Calculated properties

the elementary step CH2C(C)C(C)CH2* → 2CH2CC* on the Ru(10-15) surface was studied in RPBE//rev-vdW-DF2 (remark: not checked against measurements), where its reaction energy with each species adsorbed separately equals -0.68 eV.
The reaction P=O + H2O → P(OH)-OH of one molecule with one P=O bond in borophosphosilicate glass with three B and two P to 14 Si (modelled as Si28B6P4O75) (lowest found in a search over such bonds) was studied in r²SCAN on r²SCAN+rVV10 geometries (remark: the same calculation in r2SCAN+rVV10 missed its lab check on reaction energies; the glass is a bond-switching model), where its product-state energy with the free molecule plus empty glass as the zero of energy (negative = more stable) equals -0.64 eV.
Within RPBE//rev-vdW-DF2, the surface reaction cyclo[C(CH3)(O)CHCHCHCH](a) → CH3C(O)CHCHCHCH(a) on the Ir(211) facet (remark: not checked against measurements) is found to have a reaction energy with each species adsorbed separately of 0.02 eV.
Within ωB97M-V//r²SCAN+rVV10, the reaction OH* + MeSO3H → O3SMe* + H2O (MeSO3H = methanesulfonic acid) on amorphous Al2O3 with 7.2 OH/nm² (lateral cell area: 1.11 nm²) (remark: not checked against measurements; one patch of a glass that a learned potential made; the slab has a lower form) is found to have an energy of the adsorbed products relative to the separated reactants of -1.81 eV, a ΔE, separated reactants → separated products of -0.41 eV and an E_des of the gaseous product of 1.39 eV.
Within optB88-vdW//rev-vdW-DF2, SiCl3F(a) → SiCl3(a) + F(a) on the (110) face of CsCl-prototype RuSi terminated by both Ru and Si (remark: not checked against measurements) is found to have a reaction energy with each species adsorbed separately of -0.70 eV.
Within RPBE//rev-vdW-DF2, the reaction SiClN(CH3)2* → SiN(CH3)2* + Cl* on Si-terminated NiSi2(111) (remark: not checked against measurements) is found to have a reaction energy with each species adsorbed separately of -0.19 eV.
Within RPBE//r²SCAN+rVV10, the reaction Et2S2 → C2H5S* + C2H5S* (Et2S2 = diethyl disulfide) on bare W(110) (1.13 nm² cell) (remark: not checked against measurements) is found to have an adsorbed-product state energy with respect to the isolated reactants (with annealing of the surface) of -3.46 eV.
The reaction O-SiMe3* + OH → O-SiMe2(OH)* + Me (ligand's substitution by a radical; following O-H* + SiMe3(NMe2) → O-SiMe3* + HNMe2; the grafted Si is bonded to one O of the surface) on α-cristobalite SiO2(101) terminated by 4.9 non-geminal single silanol groups per nm² (1.63 nm² slab cell) was studied in RPBE//r²SCAN+rVV10 (remark: not checked against measurements; other bonds change too), where its energy of reaction between isolated reactants and isolated products equals -1.68 eV, its product-complex energy relative to the separated reactants (products adsorbed, not yet desorbed) equals -1.68 eV and its desorption energy of the gas-phase product equals 0.00 eV.
Within rev-vdW-DF2, CH2CCHCCH* → CHCCHCCH* + H* on the Al-terminated RuAl(100) surface (remark: not checked against measurements) is found to have a reaction energy with each species adsorbed separately of 0.13 eV.
The reaction Cl* + SiMe3* → SiMe3Cl (ligand's removal by a reducing agent's fragment; following SiMe3Cl → SiMe3* + Cl*; the grafted Si is bonded to one Al of the surface) on clean Al(111) (1.10 nm² slab cell) was studied in r²SCAN+rVV10 (remark: not checked against measurements), where its reaction energy with products at infinite separation equals 0.49 eV, its ΔE_rxn (adsorbed products, before desorption) equals 0.17 eV and its desorption energy of the gas-phase product equals 0.32 eV.
the O-transfer step from adsorbed OSiO to the Mo(110) surface, OSiO* → SiO* + O* was studied in rev-vdW-DF2 (remark: not checked against measurements), where its reaction energy with each species adsorbed separately equals -0.56 eV.
H–I bond scission of HI* to H* + I* over Cu(111) was studied in RPBE//rev-vdW-DF2 (remark: not checked against measurements), where its reaction energy with each species adsorbed separately equals -1.44 eV.
the step TaBr2* + H* → TaBr* + HBr* on Al3Ta(110) with Al termination was studied in optB88-vdW//rev-vdW-DF2 (remark: this method puts whole depositions too far uphill), where its reaction energy with each species adsorbed separately equals 1.83 eV.
Within r²SCAN+rVV10//rev-vdW-DF2, CH3C(CH)N* → CH2C(CH)N* + H* on the Si-terminated (10-11) surface of hexagonal MoSi2 (remark: not checked against measurements) is found to have a reaction energy with each species adsorbed separately of 0.12 eV.
the carbon-depositing step CHC* → CH* + C* on silicon-terminated TaSi2(10-12) was studied in r²SCAN+rVV10//rev-vdW-DF2 (remark: not checked against measurements; the surface itself rearranges), where its reaction energy with each species adsorbed separately equals 0.47 eV.
the reaction SiF2CH3* → CH3* + SiF2* on Si-terminated PtSi(011) (axes b < a < c) was studied in r²SCAN+rVV10//rev-vdW-DF2 (remark: not checked against measurements), where its reaction energy with each species adsorbed separately equals -0.28 eV.
the H-transfer step from adsorbed CH3CCH to the Rh(211) surface, CH3CCH* → CH2CCH* + H* was studied in r²SCAN+rVV10//rev-vdW-DF2 (remark: not checked against measurements; the slab's lower magnetic state isn't used), where its reaction energy with each species adsorbed separately equals -0.11 eV.
the elementary step CHNH* + * → CH* + NH* on Pt(111) was studied in r²SCAN+rVV10//rev-vdW-DF2 (remark: not checked against measurements), where its reaction energy with each species adsorbed separately equals -0.55 eV.
CCN* → C2* + N* on the Si-terminated NbSi2(10-12) surface was studied in r²SCAN+rVV10//rev-vdW-DF2 (remark: not checked against measurements; the surface itself rearranges), where its reaction energy with each species adsorbed separately equals -0.12 eV.
the reaction Mo(N(CH3)2)4(NH2)* → Mo(N(CH3)2)4(NH)* + H* on Mo/N-terminated β-Mo2N(001) was studied in r²SCAN+rVV10//rev-vdW-DF2 (remark: this method puts whole depositions too far uphill; may include the slab's own magnetism), where its reaction energy with each species adsorbed separately equals -0.09 eV.
Within rev-vdW-DF2//r²SCAN+rVV10, the reaction [C4H8O]H* + Ru(EtCp)2 → [C4H8O]Ru(EtCp)* + EtCpH (Ru(EtCp)2 = bis(ethylcyclopentadienyl)ruthenium) at a full inhibitor layer of butanal (bound by butanal + H* → C4H9O*; 3.0 per nm²), less one molecule per cell, on hydroxylated m-ZrO2(-111) with 4.5 bridging OH/nm² (lateral cell area: 1.33 nm²) (remark: not checked against measurements; the separated products may be too high) is found to have a ΔE, separated reactants → separated products of 1.90 eV.
Within optB88-vdW//r²SCAN+rVV10, the reaction Ru(tmm)(CO)3 → Ru(tmm)(CO)2* + CO (Ru(tmm)(CO)3 = tricarbonyl(trimethylenemethane)ruthenium) at a full inhibitor layer of bis(dimethylamino)dimethylsilane (bound by SiMe2(NMe2)2 + H* → SiC4H12N* + C2H7N; 1.4 per nm²), less one molecule per cell, on Cu2O(100) with bridging OH at an areal density of 5.6/nm², standing in for copper's native oxide (lateral cell area: 1.43 nm²) (remark: not checked against measurements) is found to have an energy of the adsorbed products relative to the separated reactants of -0.01 eV and a ΔE, separated reactants → separated products of 0.38 eV.
The reaction O-GaMe2* + H2O → O-GaMe(OH)* + CH4 (co-reactant's ligand exchange; following O-H* + GaMe3 → O-GaMe2* + CH4; the grafted Ga is bonded to two O of the surface) on amorphous InGaZnO4 with 6.9 OH per nm² (1.16 nm² cell) was studied in r²SCAN+rVV10 (remark: not checked against measurements; one patch of a glass that a learned potential made; other bonds change too), where its energy of reaction between isolated reactants and isolated products equals -0.86 eV, its product-complex energy relative to the separated reactants (products adsorbed, not yet desorbed) equals -1.09 eV and its desorption energy of the gas-phase product equals 0.23 eV.
the reaction iPr-amd* + O* → CH3CH(CH2)NC(CH3)NCH(CH3)CH3* + OH* on Co(0001) (iPr-amd: N,N'-diisopropylacetamidinate) was studied in rev-vdW-DF2 (remark: not checked against measurements), where its reaction energy with each species adsorbed separately equals 0.13 eV.